Computed values

LDA gives HgO$_{2}$SeZr in P4/mmm a N(E) within ~0.2 eV of E$_{F}$ of 0.307 states/eV per atom.
WC predicts that ilmenite-type LiNbO3 in R-3 has a lowest zone-center optical phonon frequency (negative if imaginary) of 172.0 cm-1.
WC predicts that NbO$_{4}$Ti in P$\bar{4}$m2 has a N(E) within ~0.2 eV of E$_{F}$ of 0.670 states/eV per atom, a DOS spin polarization near E$_{F}$ of 85.76 % and a largest local magnetic moment (spin contribution) of 0.364 μB.
PBE+U predicts that SrErMn4O7 in Cmc21 has a mean atomic volume of 14.9 Å³ per atom.